Simulation summary

Calculations on the gas-phase DI channel e⁻ + RhOI2 → 2e⁻ + RhOI⁺ + I with B2GP-PLYP-D3(BJ)//ωB97X-D3(BJ) (remark: not checked against measurements; includes a large, rough spin-orbit shift; a ground state's spin is unsure) yield a thermochemical threshold at 0 K of 11.45 eV. With scalar-relativistic r²SCAN, we obtain for a two-atom system of uncharged Al and Zr in free space (lowest electronic state found, classical scattering by the repulsive part of the potential, Zr striking Al at rest, by laboratory energy) (remark: not checked against measurements) a nuclear stopping cross-section S_n(E) at E = 438 eV of 592 eV Å², a nuclear stopping cross-section S_n(E) at E = 1314 eV of 1010 eV Å², a nuclear stopping cross-section S_n(E) at E = 4381 eV of 1600 eV Å² and a nuclear stopping cross-section S_n(E) at E = 13143 eV of 2260 eV Å². With r²SCAN + T-matrix, we obtain for a copper interstitial defect (Cu_i) in zinc-blende gallium phosphide (space group F-43m) (charge +1) (remark: not checked against measurements; the defect's scattering is probably a little low; a weak resonance can come from the cell's size) a phonon frequency at the scattering resonance of 1.8 THz. With DLPNO-CCSD(T)/CBS//B3LYP-D4 plus ωB97M-V/SMD solvation, we obtain for Si–Cl bond cleavage by F⁻ in Si(SiH3)3–Cl (a cluster model of halogen-etched silicon) in aqueous solution (2 further explicit waters, etchant at 1 mol/L, associative path) (remark: this method missed its lab check; no saddle was found, so a constrained structure stands in for it; in ωB97M-V/SMD it lies below a neighboring minimum, so is no barrier from that side) a ΔG_TS1 relative to the sum of the isolated reactants (Si–F bond making, T = 25 °C) of 27.4 kJ mol⁻¹. Calculations on the reaction Hf(OtBu)4 → C16H35HfO4* + H* (by C-H scission; Hf(OtBu)4 = tetrakis(tert-butoxo)hafnium) at a full inhibitor layer of pyridine (bound by pyridine → C5H4N* + ½ H2; 4.7 per nm²) on clean Cu(111) (1.48 nm² cell, gas at 10 Pa) with transition-state theory on rev-vdW-DF2//r²SCAN+rVV10 (remark: not checked against measurements; a higher saddle may lie on the way; assumes that the H is carried off; the inhibitors move aside, over an unknown barrier; with estimated vibrations) yield a log10 of the net rate per site in s⁻¹ at 150 °C, for this reaction in the absence of competing ones of -35.7, a log10 of the net rate per site in s⁻¹ at 250 °C, for this reaction in the absence of competing ones of -30.0 and a log10 of the net rate per site in s⁻¹ at 350 °C, for this reaction in the absence of competing ones of -26.0. Calculations on the gas-phase dissociative electron attachment e⁻ + C2H5F → CH3CHF⁻ + H (parent molecule: fluoroethane) with B2GP-PLYP-D3(BJ)//ωB97X-D3(BJ) (remark: not checked against measurements) yield a thermochemical threshold at 0 K of 4.14 eV. With rev-vdW-DF2, we obtain for the reaction SiClF3* → SiF3* + Cl* on Si-terminated C49-TiSi2(021) (axes a < c < b) (remark: this method missed its lab check; the saddle is mainly another motion than the bond's breaking) a reaction barrier measured from the adsorbed reactant of 0.39 eV and a TS energy vs. gas-phase reactant of 0.15 eV. With ωB97X-D3(BJ), we obtain for gaseous GeCl3⁺ (singlet, cation of: trichlorogermyl radical) a Hirshfeld charge q(Ge) of 0.68 e and a net charge on each Cl atom from Hirshfeld population analysis of 0.10 e. Calculations on a single Cl-for-O substitution in a low-density model of amorphous InGaZnO4 at 4.75 g/cm³ (at an O site originally bonded to Zn at 2.06 Å, In at 2.07 Å, In at 2.09 Å, Fermi level at the conduction band minimum, against ½Cl2 and ½O2) with DD-PBE0 (remark: a learned potential made the glass; not checked against measurements; one site in one model; the ion has left its site, so it's more like an interstitial near a neutral vacancy) yield an E_form, charge state -1 of 0.20 eV. With r²SCAN on HSE06 geometries, we obtain for an arsenic dopant on a nitrogen site (AsN) in beta-silicon nitride (space group P63/m) (charge -1, spin 1/2, on the N site with 3 Si at a mean 1.74 Å, about C1 symmetry, nucleus: N with 3 Si at 1.71 to 1.76 Å, 1.76 Å from the atom with the most spin) (remark: this charge is never the stable one; in a test radical the isotropic part was over 25% off the all-electron value) a ¹⁴N isotropic hyperfine coupling constant of 83.7 MHz and a dipolar hyperfine coupling T of ¹⁴N (A∥ = A_iso + 2T) of 3.66 MHz. With PBEsol on HSE06 geometries, we obtain for the vacancy–vacancy complex (VO–VSi) in alpha-quartz silica (charge -1, spin 1/2, about C1 symmetry, nucleus: Si with 4 O at 1.60 to 1.62 Å, 6.52 Å from the atom with the most spin) a net spin within the atom's Voronoi cell of 0.002 electrons. With rev-vdW-DF2, we obtain for the elementary step H2O* + I* → HI* + OH* on Mo(111) (remark: this method missed its lab check) a ΔE‡ from the separately adsorbed reactants of 1.53 eV. With r²SCAN+rVV10 with HSE06 band edges, we obtain for a chlorine interstitial defect (Cl_i) in B3 aluminum antimonide (with the pure elements as reservoirs) (remark: a lower state may be missing; not checked against measurements) an E_form (E_F at midgap) of 0.05 eV and a most stable charge state with the Fermi level at midgap of -1 e. Calculations on gaseous Mo(NH2O)(OH)Cl2 with PBE0-D3(BJ)//ωB97X-D3(BJ) (remark: the singlet is spin-contaminated, so the true gap may be twice this) yield a relative energy of the singlet (triplet taken as zero) of 34.9 kJ mol⁻¹. Calculations on an antimony dopant on an arsenic site (SbAs) in cubic boron arsenide (neutral) with HSE06 (partly with r²SCAN force constants) + T-matrix and Boltzmann transport (remark: the same calculation in r2SCAN missed its lab check) yield a phononic thermal conductivity at 300 K with 1 × 10¹⁷ defects per cubic centimeter of 1600 W/mK, a lattice thermal conductivity κ_L (300 K, 1e18 defects/cm³) of 1440 W/mK, a lattice thermal conductivity (LTC) with 1 × 10^19 defects/cm^3 at T = 300 K of 796 W/mK, a κ_ph (T = 300 K, N_def = 1 × 10²⁰ cm⁻³) of 237 W/mK and a lattice thermal conductivity κ_L (300 K, 1e21 defects/cm³) of 83.2 W/mK. Calculations on bis(ethylbenzene)molybdenum adsorbed on a full inhibitor layer of butanal (bound by butanal → C4H7O* + ½ H2; 5.6 per nm²), less one molecule per cell, on clean TiN(100) surface (1.78 nm² cell) with transition-state theory on rev-vdW-DF2//r²SCAN+rVV10 (remark: not checked against measurements; with estimated vibrations) yield a molecular desorption activation energy from the local Arrhenius slope at 250 °C of 0.65 eV, a log10 of the rate constant for non-dissociative desorption in s⁻¹ at 150 °C of 10.7 and a log10 of the rate constant for non-dissociative desorption in s⁻¹ at 250 °C of 12.2. With ωB97X-D3(BJ), we obtain for gaseous AlMe(NMe3)⁺ (doublet, cation of: methyl(trimethylamine)aluminium) a r(Al-C) (center to ligand) of 1.945 Å, a distance between Al and N of 2.020 Å and a C–Al–N angle of 111 degrees. With B2GP-PLYP-D3(BJ)//ωB97X-D3(BJ), we obtain for the gas-phase dissociation PtF4 → PtF3 + F (remark: not checked against measurements) a bond cleavage energy at 0 K of 2.98 eV. Calculations on the initial uptake of trichloro(cyclopentadienyl)hafnium after the inhibitor bis(dimethylamino)dimethylsilane (100 Pa; a full layer wherever it stays) on bare Cu(111) as against amorphous SiO2 with 4.1 × 10¹⁴ OH/cm² (precursor at 10 Pa) with transition-state theory on r²SCAN+rVV10 (no better than guessing on published processes) (remark: this method missed its lab check on sticking probabilities; first steps on ideal surfaces, not a film's selectivity; one patch of a glass that a learned potential made; the limits are for a further step that takes 1 s or no time; the slab has a lower form; this approach missed its lab check on selectivity; uptake on SiO2 may be too high) yield a lower limit of log_10[R_uptake(Cu(111))/R_uptake(SiO2)] at 150 °C of 7.0, a lower limit of log_10[R_uptake(Cu(111))/R_uptake(SiO2)] at 250 °C of 3.6, a lower limit of log_10[R_uptake(Cu(111))/R_uptake(SiO2)] at 350 °C of 1.2, an upper bound of log_10(r_Cu(111)/r_SiO2), r = uptake rate, at 150 °C of 9.9, an upper bound of log_10(r_Cu(111)/r_SiO2), r = uptake rate, at 250 °C of 9.3 and an upper bound of log_10(r_Cu(111)/r_SiO2), r = uptake rate, at 350 °C of 8.8. With r2SCAN, we obtain for Mo substituting for Ni at the Σ3 (112)[1-10] symmetric tilt grain boundary in CsCl-type NiAl (substituting for Ni 2.4 Å from the boundary plane, one solute atom per 0.80 nm²) (remark: not checked against measurements) a segregation energy relative to a substitutional site in bulk NiAl (negative = favorable segregation) of -0.18 eV. Calculations on an O atom (bonded to 4 In; 3.76 Å from the defect) at an O vacancy holding one H (charge +1; as H on metal; the missing O was bonded to 1 In and 2 Zn; nearest metals In at 1.8 Å, Zn at 2.1 Å, Zn at 2.7 Å, In at 3.6 Å and In at 3.6 Å) in amorphous In-Zn oxide (In:Zn = 5:1) with LAK on r²SCAN geometries (remark: such values missed their lab check; a learned potential made the glass) yield an oxygen-17 quadrupolar coupling C_Q of -1.88 MHz. With r²SCAN+rVV10, we obtain for the reaction HfCl4 → HfCl3* + Cl* at a full inhibitor layer of bis(dimethylamino)dimethylsilane (bound by SiMe2(NMe2)2 + H* → SiC4H12N* + C2H7N; 1.9 per nm²), less one molecule per cell, on model ruthenium native oxide, disordered RuO2 on Ru(0001), OH density 3.8 per nm² (1.57 nm² cell) (remark: not checked against measurements; one patch of a glass that a learned potential made) an apparent activation energy relative to the separated reactants of -2.08 eV, an E_TS − E_IS, with the adsorbed state as initial state (IS) of 0.01 eV, an increase in TS energy caused by the inhibitor, relative to the uninhibited surface, each at its best site of 0.12 eV and an adsorbed-product state energy with respect to the isolated reactants of -3.04 eV. Calculations on gaseous CF3OCF=CF2 (name: perfluoro(methyl vinyl ether)) with B2GP-PLYP-D3(BJ)//ωB97X-D3(BJ) yield a vertical IP of 10.56 eV, an adiabatic ionization energy (AIE) of 9.49 eV and an adiabatic electron affinity EA_ad of 0.29 eV. Calculations on Hf5Sn3 (space group P63/mcm) (r2SCAN structure) with r²SCAN + SOC + Boltzmann transport with a constant mean free path (remark: the same calculation in r2SCAN missed its lab check) yield a 1/(e·abs(mean R_H)) at 295 K of 2.51 ×10²² cm⁻³ and a 295 K Hall mobility per nm of MFP of 0.892 cm² V⁻¹ s⁻¹.